DFT results

| compound | space group | system | functional | energy of adsorption of OH from the Heyd–Scuseria–Ernzerhof (HSE06) functional [eV] |
|---|---|---|---|---|
| tetragonal CaCu2O4(2 1 1) surface | I4_1/a, #88 | slab: large | the study of adsorption in HSE06 (starting from r²SCAN's structures) | -0.62 |
| ZnMoO4 | P2/c | (010) surface, slab: large | the study of adsorption in HSE06 (starting from r²SCAN's structures) | 2.50 |
| orthorhombic CrAsO4(1 1 0) surface | Pnma, #62 | slab: large | the study of adsorption in HSE06 (starting from r²SCAN's structures) | 1.45 |
| α-Al2O3(0001) surface | R-3c, #167 | slab: large | the study of adsorption in HSE06 (starting from r²SCAN's structures) | 1.37 |
| orthorhombic CuCdGeO4(0 1 0) surface | Pnma, #62 | - | the study of adsorption in HSE06 (starting from r²SCAN's structures) | 1.45 |
| LuAu3O6 | P-3m1 | (0001) surface, slab: large | the study of adsorption in HSE06 (starting from r²SCAN's structures) | 2.45 |
| LiMnCrO4 | P4122 | (110) surface, slab: large | the study of adsorption in HSE06 (starting from r²SCAN's structures) | 0.86 |
| orthorhombic LiZn2GaO4(1 1 0) surface | Pmn2_1, #31 | slab: large | the study of adsorption in HSE06 (starting from r²SCAN's structures) | 2.02 |
| orthorhombic ZnGeMoO6(0 1 0) surface | Pbcn, #60 | slab: large | the study of adsorption in HSE06 (starting from r²SCAN's structures) | 2.52 |
| scheelite-type AgTcO4(1 1 2) surface | - | - | the study of adsorption in HSE06 (starting from r²SCAN's structures) | 2.33 |
| orthorhombic Fe2Mo3O12(1 0 0) surface | - | slab: large | the study of adsorption in HSE06 (starting from r²SCAN's structures) | 2.72 |